Crystal, Space group, Case, Theory, Remark, Result
ferroelectric orthorhombic HfO2, -, "Lu atom occupying a Hf lattice site (Lu_{Hf}), charge +1, spin 1, about C1 symmetry, nucleus: Hf with 7 O at 2.05 to 2.21 Å, 2.16 Å from the atom with the most spin", PBEsol on HSE06 geometries, "a lower, rearranged state exists; the electron may be partly the host's own; the isotropic part lacks core polarization", isotropic component of the ¹⁷⁷Hf hyperfine tensor -7.83 MHz; axial part (A∥ − A_iso)/2 of the ¹⁷⁷Hf hyperfine tensor 0.25 MHz
reaction Cu(P(CH3)3)(Cp)* → Cu(Cp)* + P(CH3)3* on Al-terminated θ-CuAl2(001) precovered with 6.6 CH3 per nm², -, cell cross-section 1.83 nm^2, RPBE//rev-vdW-DF2, "the surface itself rearranges; the layer rearranges into a higher form than its reference, and a lower one may exist; it binds differently on the clean surface", "transition-state energy relative to that on the clean surface, both referenced to the gas phase 2.84 eV"
polar Pca2_1 ZrO2(001) slab between the (110) faces of two molybdenum electrodes shorted together, -, "8 cation planes thick, bcc Mo strained to fit the film, abrupt single-domain model, polarization counted from cubic fluorite, with 1/2 O added for each outermost cation at its top interface, polarized toward the top interface", r2SCAN+rVV10, the same calculation in HSE06 missed its lab check, Φ_n (P pointing away from the interface) 1.41 eV; electron injection barrier at the electrode to which the polarization points 1.37 eV; p-type Schottky barrier with polarisation pointing away from the interface 3.00 eV; hole barrier Φ_h at the interface with positive bound polarization charge 3.04 eV
TiC, #225, Y atom occupying a Ti lattice site (Y_{Ti}), PBEsol on r2SCAN geometries, not checked against measurements, solution energy of Y relative to bulk Y and bulk Ti 3.44 eV
H-terminated Si(111) (one H per surface Si) after addition of 3.5 HF per nm², -, "recoil ejection of SiH2F from the surface, SiH2F recoiling as a unit along the outward normal, bound to the surface by 1 Si–Si bond, its Si initially 0.64 Å below the uppermost atom, 1.15 nm² supercell at 0 K", r2SCAN, Bader's method divides the host's own bonds unreliably, "pre-recoil Bader charge Q_B of the Si that receives the kick 2.04 e; avg. Bader charge (bonded Si neighbors, pre-kick) 0.58 e"
HCO adsorbed on Ru(10-15) precovered with 2.4 Me-amd per nm², -, "1.69 nm² cell, Me-amd: N,N'-dimethylacetamidinate", rev-vdW-DF2, this method missed its lab check on clean surfaces; an adsorbed state may be short-lived, "formation energy referenced to gas-phase CH4, H2O and H2 0.83 eV"
amorphous In-Ga-Zn oxide (In:Ga:Zn = 3:2:1), -, "In atom (bonded to 5 O at 2.06 to 2.22 Å), defect-free, quenched sample 8", HSE06 on r2SCAN geometries, "such values missed their lab check, which had only other elements; a learned potential made the glass", C_Q (e²qQ/h) of ¹¹⁵In -175 MHz
(0001) surface of β-Si3N4 terminated by NH2 (6.0 nm⁻²) and NH (6.0 nm⁻²), -, "etch step (*N)2(*NH)TiF + HF(g) + H2O(g) → (*N)2TiF2···*NH2 + H2O(g) (HF adding across the Ti-N back bond (to *NH), with H2O as the proton's relay; Ti in place of the reacting Si atom), supercell cross-section 1.50 nm²", rev-vdW-DF2//r2SCAN+rVV10, r2SCAN+rVV10 missed its lab check on barriers; a lower path may exist, E_act (adsorbed reactants → TS) 1.00 eV; reverse barrier height (from an intermediate state) 0.77 eV
zinc-blende InP, F-43m, "Be on In's site next to Sn on In's site, charge 0, Cs symmetry, local vibrational mode: the 3rd highest of 6", r2SCAN, -, "harmonic wavenumber 409 cm⁻¹; ω_harm (64-site cell, 1 k-point) 413 cm⁻¹"
bare (0001)-oriented rhenium surface, -, "ordered monolayer of the phosphonic acid C8H19O3P (R-PO(OH)2 → RPO3H* + ½ H2, R = octyl)", r2SCAN+rVV10 on rev-vdW-DF2 geometries, this kind of calculation missed its lab check, "surface density that minimises the energy per adsorbed molecule (3.81, 4.36 and 5.08 compared) 5.08 molecules/nm²"
3R-MoS2, R3m, Pd on Mo's site, r2SCAN+rVV10 with HSE06 band edges, -, highest stable charge state 1 e
"fluorinated bixbyite In2O3(111), with 3.4 F per nm²", -, "reaction In* + 3 F* + THF(g) → In vacancy + InF3(THF)(g) at a top In atom (originally bonded to 3 O and 3 F), 1.78 nm² cell", r2SCAN+rVV10, not checked against measurements, ΔE_rxn per atom removed (overall reaction) 5.24 eV
"rhodium (111) surface, bare before adsorption, with 24.1 × 10¹⁴ H atoms/cm² adsorbed", -, "reaction 1/2 H2(g) → H(surface), 0.75 nm^2 surface supercell", rev-vdW-DF2//r2SCAN+rVV10, "r2SCAN+rVV10 missed its lab check; a rebuilt layer, which a real surface needn't reach; r2SCAN+rVV10's magnetism here may be an artefact", "ΔE_r averaged over coverage from 0 to this value -0.25 eV; incremental reaction energy, averaged from 16.1 per nm² up to this coverage 0.19 eV"
splitting of chemisorbed SiI3 into adsorbed SiI2 and an iodine adatom on Si-terminated Mo5Si3(110), -, -, optB88-vdW//rev-vdW-DF2, "the same calculation in rev-vdW-DF2 missed its lab check; the barrier may be too low, as DFT didn't follow the whole path; the saddle is mainly another motion than the bond's breaking", activation barrier relative to the adsorbed reactant 0.06 eV
Mo–O bond cleavage in MoO2(OH)-OMoO2OH (a cluster model of MoO3) by OH⁻ in aqueous solution, -, "with 3 extra water molecules treated explicitly, 1 mol L⁻¹ etchant, via hydrolysis", r2SCAN-D4/SMD//B3LYP-D4, "this method missed its lab check; the metal has fewer neighbors than in many solids, so may react far more easily than its film; the metal may hold too few waters; ωB97M-V's barriers on metals are below measured ones; forms with a further bridge, which can be much lower, were left out", Gibbs energy of activation at 25 °C taken as the largest increase from the reactants or any preceding minimum 22.8 kJ mol⁻¹; log10 of the pseudo-first-order Eyring rate constant per bond in s⁻¹ at 25 °C and 1 mol/L etchant 8.8
corundum (Al2O3), -, "Hf atom occupying an Al lattice site complexed with a Si atom occupying an Al lattice site (Hf_{Al}–Si_{Al}), charge -1, spin 1/2, about C3 symmetry, nucleus: Hf with 6 O at 1.99 to 2.22 Å, part of the defect, 2.66 Å from the atom with the most spin", HSE06, this charge is never the stable one; the isotropic part lacks core polarization, hafnium-177 hyperfine interaction tensor eigenvalue closest to zero 27.0 MHz; ¹⁷⁷Hf A-tensor eigenvalue of intermediate magnitude 27.0 MHz; largest-magnitude principal value of the ¹⁷⁷Hf hyperfine tensor 31.9 MHz